PrYCo2I in P-6m2 was studied in GGA-PBEsol, where its ΔH$_f$ equals -0.59 eV per atom.
K$_2$ZnO$_2$ in Ibam, No. 72 (gap: HSE06, wavelength: 589, thickness: 500) was studied in r²SCAN, where its calculated Kane energy at the minimum direct band gap equals 0.97 eV.
Mo5SiSb2 in I4/mcm (compare: mixture) was studied in GGA-PBEsol, where its PBEsol band gap equals 0.00 eV.
Within HSE, Cs$_2$CdSiO$_4$ in I$\bar{4}$, No. 82 is found to have a calculated E$_g$^dir of 4.70 eV.
Mo$_2$Ga$_2$C in P6$_3$/mmc, No. 194 was studied in r²SCAN, where its net magnetic moment μ equals 0.00 Bohr magnetons per atom.
Si-doped AlGaN (81% Al, [Si] = 10^19.1 cm⁻³) grown at 1050 °C with Δμ(N) = −0.3 eV was studied in HSE (32% exact exchange) defect energies with charge neutrality (remark: the most electrons that any dose of the donor gives), where its doping limit in cm⁻³ (log10) equals 16.03.
Na$_2$PbF$_6$ in P$\bar{3}$1m, No. 162 was studied in r2SCAN+rVV10, where its volume per atom equals 14.9 Å³/atom.
Within VASP (PBEsol with hybrid band edges), GaAs:Zn (N_Zn = 10^18.05 cm⁻³, T$_{growth}$ = 800 °C, anion share = 0.7) is found to have a common logarithm of the number of holes per cubic centimeter of 17.99, a log₁₀ of the solute saturation concentration in cm⁻³ of 20.16 and a supersaturation expressed as a chemical potential difference of -0.907 eV.
The (0001) facet of LaCuPb in P6$_3$/mmc, No. 194 was studied in r2SCAN+rVV10, where its γ$_{surf}$ equals 1.30 J m-2.
Tl$_2$BeTe$_2$ in P$\bar{4}$m2, No. 115 was studied in r2SCAN+rVV10, where its ΔH$_f$ equals -0.26 eV per atom.
Within r2SCAN+rVV10, BaCa2Te3 in I4/mmm is found to have a volume per atom of 36.1 Å³/atom.
KVTeO$_6$ in P2$_1$/m, No. 11 was studied in r2SCAN+U, where its D$_{calc}$ equals 3.69 g/cm³ and its decomposition energy ΔE$_d$ (compound minus competing phases) equals 78 meV per atom.
Within r2SCAN broken-symmetry total energies, NV⁻ in diamond with back Si, 0.5% ¹³C and 10% ²⁹Si is found to have an energy of the S = 0 state relative to the S = 1 state of 0.25 eV.
the Ir(111)-supported Pd$_3$Cu overlayer (strain +2%) was studied in our DFT code (PBE), where its center of the d band equals -2.17 eV, its lowest energy of exchange with the subsurface layer equals 0.52 eV, its deviation of OH above the scaling line equals -0.24 eV, its overpotential for O₂ reduction equals 1.26 V and its η$_{HER}$ equals 0.28 V.
Rb2SrBr4 in C2 was studied in r²SCAN, where its D$_{calc}$ equals 3.85 g/cm³, its decomposition energy ΔE$_d$ (compound minus competing phases) equals 24 meV per atom and its cohesive energy per atom equals 3.40 eV per atom.
Within our DFT code (r2SCAN), CdTe with dopant densities of 10^18.3 cm⁻³ for P and 10^17 cm⁻³ for Cl after growth at 625 °C with anion share 0.8 (remark: in holes, at the solubility limit) is found to have a doping limit in cm⁻³ (log10) of 17.79.